Simulation summary

InGaZnO4 in P2/m, Li on Zn's site next to interstitial H, Ga and Zn ordered in rows, charge +1, spin 1/2, about C1 symmetry, nucleus: O with 2 Ga at 1.91 to 2.11 Å and 2 Zn at 1.97 to 2.02 Å, 2.65 Å from the atom with the most spin by r2SCAN on HSE06 geometries -> eQV_zz/h at the ¹⁷O nucleus -2.15 MHz, integrated spin magnetization in the atom's Voronoi volume 0.058 electrons
rutile TiO2/ZrO2 (110) superlattice, 1/3 cation-layer repeat, stress σ = 0, SG Pm, ideal rutile axes, a ≤ b by LDA (remark: not checked against measurements; undoped rutile TiO2 comes out much too soft) -> mean polar off-centring of titanium along the a axis 0.129 Å, b component of the average Ti polar displacement 0.129 Å, site-averaged Ti polar displacement δ_c 0.051 Å
ligand-exchange pathway from Zn(CH3)2 + Si2H6 to ZnH(CH3) + CH3SiH2SiH3 in the gas phase by ωB97M-V//ωB97X-D3(BJ) -> transmission coefficient κ (Eckart tunneling, highest TS, 100 °C) 1.1, transmission coefficient κ (Eckart tunneling, highest TS, 200 °C) 1.1, transmission coefficient κ (Eckart tunneling, highest TS, 300 °C) 1, transmission coefficient κ (Eckart tunneling, highest TS, 400 °C) 1
reaction Mo(N(CH3)2)2* → Mo(N(CH3)2)* + N(CH3)2* on Mo/N-terminated β-Mo2N(001) by rev-vdW-DF2 (remark: the saddle has no imaginary mode on a rigid slab; an earlier saddle may be higher) -> d(Mo–C) at the transition state for the bond being cleaved 2.96 Å, net QTAIM charge on the adsorbate in the transition state -0.65 e, ZPE correction to the forward barrier -0.07 eV
carbon (C) in Fd-3m, As on a lattice site (As_C), most favourable atomic arrangement for each defect charge by HSE06 -> (+1/0) charge transition level above the VBM at -1.5% hydrostatic volume change 5.199 eV, (+1/0) charge transition level above the VBM at +1.5% hydrostatic volume change 5.132 eV, charge transition level ε(+1/0) relative to the VBM at -2% biaxial strain in the (001) plane, most favorable defect orientation 4.957 eV, charge transition level ε(+1/0) relative to the VBM at +2% biaxial strain in the (001) plane, most favorable defect orientation 4.537 eV, defect level E(+1/0) − E_v in the most stable orientation, uniaxially stressed along [110] to -1% strain 5.082 eV, defect level E(+1/0) − E_v in the most stable orientation, uniaxially stressed along [110] to +1% strain 4.944 eV
the Al adatom on fcc Al(331), ideal cut by r²SCAN (remark: not checked against measurements) -> Vineyard prefactor for hopping across [-110] 6.3 THz, modulus of the imaginary normal-mode frequency at the saddle-point configuration, across [-110] 1.5 THz
α-cristobalite SiO2(101) surface with 4.9 single silanols/nm², etch step (*O)3Si(OCH3) + HF(g) + H2O(g) → (*O)2SiF(OCH3) + *OH + H2O(g) (HF breaking the Si-O back bond, with H2O as the proton's relay), 1.63 nm² surface cell by RPBE//r2SCAN+rVV10 (remark: r2SCAN+rVV10 missed its lab check on barriers; a better way to the gas may need less) -> ΔE_overall (maximum of later-state minus earlier-state energy, incl. desorption) 1.73 eV
Pca2_1 ZrO2 (110) slab in vacuum (8 cation layers), polar axis along c, under -3% biaxial strain, clean surfaces by r2SCAN+rVV10 (remark: not checked against measurements; it may have no barrier to the lower form; only metastable) -> mean bond length of oxygen with 2 cation neighbours on the face of higher vacuum level E_vac 2.06 Å, mean Bader charge on O atoms coordinated to 2 cations on the higher-vacuum-level face -1.25 e, mean bond length of oxygen with 3 cation neighbours on the face of higher vacuum level E_vac 2.14 Å, mean Bader charge on O atoms coordinated to 3 cations on the higher-vacuum-level face -1.30 e